r²SCAN run on SrMg₅ (P6/mmm, hexagonal) finished: compression modulus = 31 GPa
r2SCAN, at 300 K with vibrations run on Sr₂SiO₄ (Pnma, orthorhombic) finished: phonon-corrected volume V at 300 K from the r2SCAN meta-GGA = 16.20 Å³/atom
r²SCAN run on Fe₂Pd(111) slab (Fd3̄m, cubic) finished: surface energy γ = 2.1 J/m^2
r²SCAN run on Sc4SbSeBr4 (P2/m) finished: second-highest principal plasma energy divided by the highest = 0.83, planar-surface α_s = 65 %, luminous transmittance in daylight (200 nm film) = 9 %, −ε′/ε″ (555 nm) = 0.00, 555 nm reflectivity = 7 %, absolute reflectance anisotropy between polarizations at 555 nm = 5 points